Simulation summary

Ba2Bi2Se5 (P-3m1), As substituting for Se (next to 3 Bi), 1 in 20 by DD-RSH-CAM (remark: doubtful) → theoretical widest gap near the Fermi level 0.539 eV
PbTi3O7 (P21/m), V substituting for Ti (site 3 of 3), 1 in 12 by RS-DDH → theoretical widest gap near the Fermi level 3.267 eV, theoretical gap between filled and empty levels 3.267 eV, net spin moment of the cell 1 μB